Au₂P₂Se₃O [Cm] by HSE06+D3(BJ) → formation energy per atom -0.1 eV/atom
TiRhCuSn [F4̄3m] by SCAN → formation energy per atom -0.5 eV/atom
Hf3ZrPd2 [P4mm] by DFT (PBEsol) → formation energy per atom -0.5 eV/atom
SrCuBiTe3 [P21/m] by DFT (r2SCAN) → formation energy per atom -0.8 eV/atom
Cd₂Hg₄Se₃S₃ [P1] by r2SCAN+D4 → formation energy per atom -0.4 eV/atom
HfNbAsP [P6̄m2] by DFT (r2SCAN) → formation energy per atom -1.1 eV/atom
GePb3C3Sn [Cm] by DFT-LDA → formation energy per atom 1.1 eV/atom
ordered In₀.₇₅Ga₀.₂₅Sb [P4̄m2] by DFT-LDA → formation energy per atom -0.1 eV/atom
AgNbSe₃ [Cmcm] by DFT (r2SCAN) → formation energy per atom -0.6 eV/atom
SrPbCl4 [R-3m], 2 + 2 superlattice by PET-OMat-S (machine-learned potential) → formation energy per atom -2.0 eV/atom
Sc2IrAg [Fm-3m] by LAK → formation energy per atom -0.7 eV/atom
YSc2InN4 [Pmm2] by DFT (r2SCAN) → formation energy per atom -1.6 eV/atom
AlGa₃P₂Sb₂ [Pm] by hybrid DFT (HSE06) → formation energy per atom -0.4 eV/atom
Zr2PdAuCu2In2 [P-4m2] by AM05 → formation energy per atom -0.5 eV/atom
Fe₂Co₃Ni [P4mm] by hybrid DFT (HSE06) → formation energy per atom -0.1 eV/atom
Be₄IrAl [F4̄3m] by RPA@r2SCAN → formation energy per atom -0.6 eV/atom